Simulation summary

Task: estimate the PBEsol result for the yttrium tungsten oxide YWO4 (space group Cmmm, No. 65).
Answer: volume 13 Å³/atom

Task: estimate the PBEsol result for a Ti atom occupying an Al lattice site (TiAl) in normal spinel nickel aluminate (on 1 of 8 sublattice sites).
Answer: lattice constant a 8.114 Å, mean distance from the doped site to its 6 nearest neighbours 1.973 Å and change in volume per atom 1.662 %

Experimentally, Ti (P6/mmm) has a = 4.625, c = 2.813 Å (ω, hP2, metastable, decompressed).
Q: What does r2SCAN give for Ti (space group P6/mmm)?
A: The lattice constant a is 4.569 Å and the lattice constant c is 2.824 Å.

Task: estimate the HSE06 result for an Y atom occupying a Ba lattice site (YBa) in barium magnesium silicide BaMg2Si2 (space group I4/mmm, No. 139) (on 1 of 5 sublattice sites).
Answer: substitution energy 0.6 eV

Task: estimate the r2SCAN result for the (10-11) surface of Ca-Sn compound Ca3Sn (space group P63/mmc, No. 194) (8.2 Å thick film).
Answer: mean distance to the nearest neighbour 3.300 Å, distance between the film's outermost nuclei 8.475 Å and shortest distance between two atoms 3.173 Å

Task: estimate the r2SCAN result for a neutral N interstitial (N_i) in Fe-Co-Pd-Ni compound Fe4CoPd2Ni (space group P4/mmm, No. 123) (32 atoms/cell).
Answer: density of states within about 0.4 eV of the Fermi level 0.643 states/eV per atom, spin polarisation near the Fermi level -61.39 %, net spin moment of the cell 61.07 μB and largest spin moment on one atom 3.182 μB

Q: What does BLYP give for a neutral Bi-on-Pd antisite defect (BiPd) (site 1 of 4) in Hf-Pd-Bi compound HfPd9Bi2 (space group P4/mmm, No. 123) (24-atom host supercell, chemical potentials taken from the elemental phases) (remark: doubtful: it includes the strain energy of another functional's geometry)?
A: The formation energy is 4.4 eV.

Q: What does HSE06 give for the (001) surface of CsBr3 (space group Pnma) (14.3 Å film)?
A: The theoretical smallest direct gap is 3.557 eV.

Measurements on Li2CdSiS4 (orthorhombic, Pmn21) find a band gap of 3.76 eV.
Q: What does HSE06 give for Li2CdSiS4 (space group I-4)?
A: The theoretical smallest direct gap is 4.487 eV.

Q: What does r2SCAN give for a Ga atom occupying a B lattice site (GaB) in barium platinum boride BaPt4B4 (space group I4/m, No. 87) (on 1 of 12 sublattice sites)?
A: The lattice constant a is 8.542 Å, the lattice constant c is 3.628 Å, the mean distance from the doped site to its 6 nearest neighbours is 2.395 Å and the change in volume per atom is 3.699 %.

Task: estimate the HSE06 result for a (110)-cut slab of Mn-Co-Pt-Ga compound MnCoPtGa (thickness ≈ 8 Å, Ir substituted for the outermost Co).
Answer: work function 4.7 eV

Q: What does r2SCAN give for W substituting for Si (site 1 of 5) in SiC (space group P3m1) (1 in 20)?
A: The net spin moment of the cell is 1.938 μB and the largest spin moment on one atom is 1.302 μB.